Within ωB97X-D3(BJ), gaseous SiH2F⁺ (singlet, cation of: fluorosilyl radical) is found to have a stockholder (Hirshfeld) charge on Si of 0.99 e, a charge on each hydrogen atom by Hirshfeld partitioning of 0.05 e and a stockholder (Hirshfeld) charge on F of -0.08 e.
The reaction C4H11OSi* + H2O → SiMe3(OMe) + OH* at a full inhibitor layer of methoxytrimethylsilane (bound by SiMe3(OMe) → SiC4H11O* + ½ H2; 2.5 per nm²) on bare Ru(0001) (1.57 nm² cell) was studied in RPBE//r²SCAN+rVV10 (remark: r2SCAN+rVV10 missed its lab check on layers' densities and losses; some of the layer's molecules broke further as it was packed), where its transition-state energy referenced to the reactants at infinite separation equals 0.84 eV, its ΔE_r for forming the adsorbed products from the non-interacting reactants equals 0.15 eV, its energy of the separated products relative to the separated reactants equals -1.00 eV, its overall reaction energy, separated reactants to separated products (annealed surface) equals -1.23 eV and its E_des of the gaseous product equals -1.15 eV.
Within PBEsol, zinc blende AlN with Zn on 25% of the cation sites and Si on 25% of the cation sites (stress-free, one quasi-random Al24Zn12Si12N48 cell) (remark: not checked against measurements) is found to have a ΔE vs. wurtzite (B4) of 9.1 meV per formula unit.
gaseous Mo(C4H6)(CO)2 (name: (butadiene)dicarbonylmolybdenum) was studied in binary-encounter-Bethe (BEB) theory on Hartree-Fock orbitals with an ωB97M-V threshold (remark: not checked against measurements; Hartree-Fock's electronic state may differ from DFT's), where its peak electron-impact total ionization cross section (TICS) equals 20.5 Å² and its E(σ_max) for electron-impact ionization equals 77 eV.
Within ωB97M-V//ωB97X-D3(BJ), the Cl⁻ + Si(SiCl₃)Cl⁺ ion-pair channel of gas-phase Si(SiCl₃)Cl₂ under electron impact (remark: not checked against measurements) is found to have a thermochemical threshold E_th(0 K) of 8.24 eV.
Within r²SCAN, interstitial oxygen in amorphous Ga₂O₃ (charge 0, as a peroxide ion, with O bonded to Ga at 1.88 Å, Ga at 2.08 Å, and O bonded to Ga at 1.88 Å, Ga at 2.01 Å) (remark: a learned potential made the glass) is found to have a distance between the two bonded oxygen atoms of 1.472 Å, a highest defect-mode frequency in the harmonic, fixed-host approximation of 910 cm⁻¹ and a mean q_Bader of that O of -0.71 e.
Within LAK ΔSCF on r²SCAN geometries, an O atom (neighbours Ga at 1.86 Å (which has 4 O), Ga at 1.88 Å (4 O), Ga at 1.89 Å (4 O)) in a-InGaZnO (In:Ga:Zn = 1:3:2) (defect-free, quenched sample 4) (remark: not checked against measurements; a learned potential made the glass) is found to have an oxygen 1s core-level binding energy minus its mean value in the film without defects of 0.95 eV.
Within rev-vdW-DF2, the bimolecular surface reaction of Al(CH₃)₃Cl and WCl₄ adsorbates to Al(CH₃)₂Cl and W(CH₃)Cl₄ adsorbates on the (110) face of tungsten (remark: this method missed its lab check; a bond is so stretched that an adsorbate may be little more than its pieces; the barrier may be far too high, as the path may not begin at the reactant's lowest pose; the path may not begin at the reactant's pose; only an estimate, as no saddle converged) is found to have an activation energy relative to the separately adsorbed reactants of 1.77 eV.
Within HSE06 on r²SCAN geometries, HfO₂ (space group P2₁/c) (baddeleyite structure, axes a < b < c, β = 100°, in biaxial tension in (010), equal strains in the plane, free along its normal) (remark: not checked against measurements; in r2SCAN an instability sets in before the peak) is found to have an estimated ideal biaxial strength σ_max at ε_peak(r2SCAN) of 14.4 GPa.
Within LDA on r²SCAN+rVV10 geometries, an unsupported (011) nanosheet comprising 4 cationic layers of orthorhombic Pca21-Hf₀.₅Zr₀.₅O₂ (polar axis c, Hf and Zr in alternate planes, with 3 H2O taken up on each face and 1 × (H⁺ taken off on the positive face and H⁺ added on the negative face) per 37 Å² cell) (remark: not checked against measurements; sensitive to the arrangement of H) is found to have a vacuum level on the side the polarization points toward minus that on the opposite side of 0.74 eV.
Within r²SCAN, an O atom (bonded to 2 In and 2 Zn; 3.59 Å from the defect) at an O vacancy holding one H (charge +1; as H on metal; the missing O was bonded to 1 In and 3 Zn; nearest metals Zn at 1.9 Å, Zn at 2.3 Å, In at 2.6 Å, Zn at 2.9 Å and Ga at 3.2 Å) in melt-quenched amorphous InGaZnO₄ (quench rate 270 K/ps) (remark: such values missed their lab check; a learned potential made the glass; includes a lasting rearrangement of the glass) is found to have a ¹⁷O quadrupole coupling C_Q (eQV_zz/h) of -1.95 MHz and an asymmetry parameter of the nuclear quadrupole interaction of 0.39.
gaseous GeF(OH)3 was studied in PBE0-D3(BJ), where its Ge-F internuclear separation (center-ligand) equals 1.724 Å, its Ge-O internuclear separation (center-ligand) equals 1.739 Å, its intrinsic atomic orbital (IAO) charge of the central Ge atom equals 1.78 e and its QTAIM atomic charge q(Ge) at the central atom equals 2.56 e.
Within r²SCAN+rVV10, the etch step (*O)SiF3 + FNO(g) → *ONO + SiF4(g) (FNO breaking the last Si-O back bond; once the site has reacted with 1 HF) on α-quartz SiO2(0001) with 9.7 F per nm² (1.44 nm² cell) (remark: one edge is a state of the slab's back) is found to have a theoretical energy gap E_g of the thin slab with its surface states prior to the reaction of 6.56 eV and a theoretical band gap E_g of the thin slab after reaction (surface states included, any gas-phase product removed) of 3.53 eV.
Within ωB97M(2)//PBE0-D3(BJ), the gas-phase reaction Al(N(CH3)2)Br2 → AlHBr2 + CH3NCH2 (remark: not checked against measurements) is found to have an enthalpy of reaction at 298 K of 185.3 kJ mol⁻¹.
an isolated neutral Mg–Sb atom pair (lowest electronic state found, relative to the separate atoms) was studied in scalar-relativistic r²SCAN (remark: not checked against measurements), where its potential energy of interaction with the atoms 1.2 Å apart equals 46.31 eV, its potential energy of interaction with the atoms 1.3 Å apart equals 31.99 eV, its potential energy of interaction with the atoms 1.4 Å apart equals 22.55 eV, its potential energy of interaction with the atoms 1.5 Å apart equals 16.11 eV, its potential energy of interaction with the atoms 1.6 Å apart equals 11.35 eV and its potential energy of interaction with the atoms 1.8 Å apart equals 5.259 eV.
an isolated neutral Mo–Au atom pair (lowest electronic state found, relative to the separate atoms) was studied in scalar-relativistic LDA (remark: not checked against measurements), where its potential energy of interaction with the atoms 0.35 Å apart equals 11026.2 eV, its potential energy of interaction with the atoms 0.4 Å apart equals 7573.6 eV, its potential energy of interaction with the atoms 0.45 Å apart equals 5275.5 eV, its potential energy of interaction with the atoms 0.5 Å apart equals 3748.4 eV, its potential energy of interaction with the atoms 0.6 Å apart equals 2041.6 eV and its potential energy of interaction with the atoms 0.7 Å apart equals 1183.3 eV.